| crystal | symmetry | method | lattice constant a [Å] | b [Å] | lattice constant c [Å] | density [g cm⁻³] | average distance from each atom to its closest neighbor [Å] | d_min(Cd–first shell) [Å] |
|---|---|---|---|---|---|---|---|---|
| orthorhombic MgCd₃O₄ | Pmmm, #47 | HSE | 3.242 | 4.627 | 6.572 | 7.167 | 2.256 | 2.281 |